| crystal | case | method | remark | barrier height referenced to the adsorbed state [eV] | energetic span of the reaction path, desorption included (largest rise from any state to a later one) [eV] |
|---|---|---|---|---|---|
| H-covered Si(001)-2×1, strained by +1.5% in its plane | reaction BH3(g) + H* → BH2* + H2(g) (exchange with a surface group; the two bonds swap partners) at a surface Si atom, 2.44 nm² cell | ωB97M-V//r2SCAN+rVV10 | not checked against measurements; a higher saddle may lie on the way; no saddle was found | 0.78 | 0.78 |